Simulation summary

* amorphous phase of In-Ga-Zn-O with 5:1:3 cation stoichiometry, H atom (neighbours In at 1.85 Å (which has 4 O), In at 2.17 Å (5 O); nearest O at 2.79 and 2.86 Å) at an O vacancy holding one H (charge +1; as H on metal; the missing O was bonded to 3 In and 1 Zn; nearest metals In at 1.9 Å, In at 2.5 Å, In at 2.5 Å, Zn at 2.6 Å and In at 3.3 Å): HSE06 on r²SCAN geometries (remark: such values missed their lab check, which had only other elements; a learned potential made the glass; includes a lasting rearrangement of the glass) quadrupolar coupling C_Q(²H) 0.056 MHz, quadrupolar asymmetry 0.02
* SiOCH model surface of methylated a-SiO<sub>2</sub> (2.8 Si-CH<sub>3</sub>/nm², 1.4 OH/nm²), TaCl5 adsorbed, 1.45 nm² cell: transition-state theory on rev-vdW-DF2//r²SCAN+rVV10 (remark: not checked against measurements; one patch of a glass that a learned potential made; the slab may have a lower form) E<sub>a</sub>(molecular desorption, 250 °C) in the Arrhenius rate law 0.69 eV, common logarithm of k<sub>des</sub> in s⁻¹ for the molecularly adsorbed species leaving intact at 150 °C 9.3, common logarithm of k<sub>des</sub> in s⁻¹ for the molecularly adsorbed species leaving intact at 250 °C 10.9, common logarithm of k<sub>des</sub> in s⁻¹ for the molecularly adsorbed species leaving intact at 350 °C 12.0, common logarithm of k<sub>des</sub> in s⁻¹ for the molecularly adsorbed species leaving intact at 450 °C 12.7
* bare C54-TiSi<sub>2</sub>(001) vs. a-SiO<sub>2</sub> (4.1 OH/nm²), initial uptake of tricarbonyl(trimethylenemethane)ruthenium after the inhibitor aniline (100 Pa; a full layer wherever it stays), precursor at 10 Pa: transition-state theory on r²SCAN+rVV10 (no better than guessing on published processes) (remark: this method missed its lab check on sticking probabilities; first steps on ideal surfaces, not a film's selectivity; one patch of a glass that a learned potential made; the limits are for a further step that takes 1 s or no time; the reference surface relaxed to a lower form; the slab has a lower form; this approach missed its lab check on selectivity; uptake on TiSi2(001) is rough) lower limit of lg(r_TiSi<sub>2</sub>(001)/r_SiO<sub>2</sub>) at 250 °C -33.0, lower limit of lg(r_TiSi<sub>2</sub>(001)/r_SiO<sub>2</sub>) at 350 °C -27.7, upper estimate of the log10 relative uptake rate, TiSi<sub>2</sub> (001) versus SiO<sub>2</sub>, at 250 °C -31.5, upper estimate of the log10 relative uptake rate, TiSi<sub>2</sub> (001) versus SiO<sub>2</sub>, at 350 °C -24.5
* zinc oxide [P6<sub>3</sub>mc, no. 186], (10-10) face, wurtzite structure, 19.6 Å slab, relaxed in the 1×1 cell, cut between atomic planes 1.87 Å apart, with Zn and O outermost on both sides, for the Zn atom 0.81 Å below the outermost atom: DFT-r2SCAN outward relaxation relative to the bulk-terminated position 0.10 Å, in-plane shift Δr<sub>∥</sub> from the bulk lattice site 0.02 Å, q<sub>Bader</sub> 1.27 e, minimum Zn-O distance 1.911 Å
* GaP [F-43m], intrinsic stacking fault on (111), under 2% tensile biaxial strain in the plane: DFT-r2SCAN dilatation normal to the fault plane 0.044 Å, −eΔφ across the fault, going toward the cation face (φ = electrostatic potential) 0.002 eV
* gas-phase dissociation Ti(NMe2)2(OH)2 → Ti(NMe2)2(OH) + OH: PBE0-D3(BJ)//ωB97X-D3(BJ) (remark: not checked against measurements) dissociation energy at 0 K 4.66 eV
* OH-terminated amorphous Al<sub>2</sub>O<sub>3</sub> (7.2 OH nm⁻²), reaction O-H* + MoCl5 → O-MoCl4* + HCl at a full inhibitor layer of acetylacetone (enol) (bound by Hacac + OH* → C5H7O2* + H2O; 3.6 per nm²), 1.11 nm² cell: optB88-vdW//r²SCAN+rVV10 (remark: not checked against measurements; a surface atom is drawn up, over an unknown barrier; one patch of a glass that a learned potential made; the slab has a lower form) reaction energy to the adsorbed products, relative to the separated reactants -0.58 eV, ΔE<sub>rxn</sub> (separated reactants → separated products) -0.31 eV
* Co + Pb system (two neutral atoms in free space), lowest electronic state found, relative to the separate atoms: scalar-relativistic Hartree-Fock (remark: not checked against measurements; lacks spin-orbit coupling, which matters here) energy relative to the separated atoms at R = 1.6 Å 17.03 eV, energy relative to the separated atoms at R = 1.8 Å 7.781 eV, energy relative to the separated atoms at R = 2 Å 3.185 eV, energy relative to the separated atoms at R = 2.2 Å 1.040 eV
* nitrided SiO2 on the polar faces of 4H-SiC, Si atom (bonded to 4 O at 1.59 to 1.65 Å; 3.4 Å from the defect's centre; 2.3 Å into the amorphous SiO2 from the interface at the C face (000-1) of 4H-SiC) at interstitial O (charge +1; spin moment 1 μB; 0.8 Å into the 4H-SiC from the interface at the C face (000-1) of 4H-SiC) in a stack: r²SCAN ΔSCF on HSE06 geometries (remark: atoms' shifts narrowly missed their lab check; one small model of the interface; the mean of any spin-split line; a lower structure may be missing; the frozen core made Si's shifts 12% too large in test molecules; includes this model's interface dipole) Si 2p BE shift (reference: mean peak position inside defect-free 4H-SiC) 3.18 eV
* rutile TiO2 [P42/mnm], Fe on Ti's site, charge +2, spin 2, about Cs symmetry, nucleus: O with 1 Fe at 1.85 Å and 2 Ti at 1.97 to 1.99 Å, 1.85 Å from the atom with the most spin: DD-PBE0 on HSE06 geometries ¹⁷O A<sub>iso</sub> 0.61 MHz, axial component of the ¹⁷O hyperfine tensor, (A∥ − A<sub>iso</sub>)/2 2.76 MHz, ¹⁷O C<sub>Q</sub> -5.95 MHz, Voronoi spin population of the atom 0.004 electrons
* amorphous In-Ga-Zn oxide (In:Ga:Zn = 10:1:1), O atom (bonded to 3 In; 3.31 Å from the defect) at an O vacancy holding one H (charge -1; as H on metal; the missing O was bonded to 3 In; nearest metals In at 2.1 Å, In at 2.1 Å, In at 3.1 Å, In at 3.6 Å and Ga at 3.7 Å): HSE06 on r²SCAN geometries (remark: such values missed their lab check; a learned potential made the glass; it may ionize in a larger cell; metals trap two of the electrons, and in HSE06 such forms are almost never as stable as charge +1; includes a lasting rearrangement of the glass) ¹⁷O QCC (C_Q) 4.62 MHz
* amorphous In-Ga-Zn oxide (In:Ga:Zn = 5:1:6), In atom (bonded to 5 O at 2.12 to 2.23 Å), defect-free, quenched sample 4: r²SCAN with semicore states (remark: such values missed their lab check, which had only other elements; a learned potential made the glass) ¹¹⁵In quadrupolar coupling constant C_Q -106 MHz
* O-transfer step from adsorbed CH<sub>3</sub>C(O)O to the Ir(111) surface, CH<sub>3</sub>C(O)O* → CH<sub>3</sub>CO* + O*: optB88-vdW//rev-vdW-DF2 (remark: not checked against measurements) surface reaction energy ΔE, each adsorbate in its own cell 0.38 eV
* interstitial hydrogen in low-density amorphous InGaZnO<sub>4</sub> (5.53 g/cm³), charge -1, with H bonded to Zn at 1.64 Å, Ga at 1.96 Å, and 2.57 Å from the nearest O: DFT-r2SCAN (remark: a learned potential made the glass; this method's wavenumbers just missed their lab check) ω<sub>max</sub> of H (harmonic) 1464 cm⁻¹, QTAIM charge of H -0.44 e
* B + Co system (two neutral atoms in free space), lowest electronic state found, relative to the separate atoms: scalar-relativistic r²SCAN (remark: not checked against measurements) energy relative to the separated atoms at R = 0.35 Å 769.9 eV, energy relative to the separated atoms at R = 0.4 Å 548.9 eV, energy relative to the separated atoms at R = 0.45 Å 400.7 eV, energy relative to the separated atoms at R = 0.5 Å 294.5 eV
* a shorted capacitor of polar (Pca21) Hf0.5Zr0.5O2 (001) between Ti-ended TiN(111) electrodes, 8 cation planes thick, ordered alloy, rock-salt TiN strained to fit the film, abrupt single-domain model, polarization counted from cubic fluorite, with 1 O added for each outermost cation at its top interface: PBEsol on r²SCAN+rVV10 geometries (remark: not checked against measurements) energy difference between polarization states (up minus down) -0.16 J m-2